DFT results

| Crystal | Symmetry | Case | Method | Remark | Result | experimental value |
|---|---|---|---|---|---|---|
| Al2PtTa | Pmc2_1, No. 26 | - | PBEsol | - | E_f -0.5 eV/atom | - |
| ZrHfN2 | P-6m2, No. 187 | ε_biax = -2.4% in the (0001) plane | PET-MAD-S 1.6 (machine-learned potential) | - | strain-induced change in total energy 22.69 meV per atom; mean in-plane stress (negative in compression) -13.76 GPa | - |
| TaBiPb2O6 | P4/mmm, No. 123 | - | PBE | - | atomic volume 16 Å³/atom | - |
| VMoSeTe3 | P3m1, No. 156 | - | HSEsol | - | net spin moment 0.2 Bohr magnetons per atom | - |
| GaInSc2O6 | R32, No. 155 | ordering with R32 symmetry, 0% of pairs unlike | PBE | - | mass per unit volume 5.204 g/cm3; average distance from each atom to its closest neighbor 2.040 Å; length of lattice vector a 5.329 Å; lattice constant c 28.84 Å | - |
| sibirskite (CaHBO3) | - | ε_biax = +1% in the (001) plane | PBE | doubtful | hole effective mass mh* harmonically averaged over directions 2.977 m_e | - |
| PbZrBa2O6 | Fm-3m, No. 225 | - | revTPSS | - | conduction-band effective mass 0.37 m_e | - |
| RePdS4 | P2/m, No. 10 | - | LDA | - | softest optical mode frequency at q = 0 (negative if unstable) 103.2 cm⁻¹ | - |
| GeSiCSn | P3m1 | - | RPBE | - | DOS near EF (about ±0.2 eV) 0.059 states/eV per atom | - |
| MoWAl | I4mm, No. 107 | - | SCAN | - | DOS near EF (about ±0.2 eV) 0.737 states/eV per atom; mean carrier speed at the Fermi energy 3.765 10⁵ m/s | - |
| HfTiO4 | I41md | +2.25% biaxial strain in the (001) plane | LDA | - | hole effective mass mh* harmonically averaged over directions 4.192 m_e; strain-induced change in total energy 13.49 meV per atom; mean in-plane stress (negative in compression) 8.349 GPa | - |
| 3C-silicon carbide | - | uniaxially strained by +2% along [001] | GW (G0W0@LDA) | - | theoretical electronic band gap 2.2 eV | unstrained SiC (3C, F-43m): band gap 2.36 eV (300 K) |